Calculated properties

PBEsol run on Ga4SeS3 (space group Cmmm) finished: D(E) averaged from about 0.2 eV below to about 0.2 eV above E_F = 0.403 states/eV per atom
vdW-DF-C09 run on Hf3IrAu2Al3 (space group P-62m, hexagonal), external pressure of 8 GPa finished: D(E) averaged from about 0.2 eV below to about 0.2 eV above E_F = 0.478 states/eV per atom
HSE06 run on Tl2In2SbTe3 (space group Imm2, orthorhombic) finished: D(E) averaged from about 0.2 eV below to about 0.2 eV above E_F = 0.287 states/eV per atom
r²SCAN-L run on Pd6SbTe2 (space group I4mm, tetragonal), external pressure of 7.5 GPa finished: D(E) averaged from about 0.2 eV below to about 0.2 eV above E_F = 0.560 states/eV per atom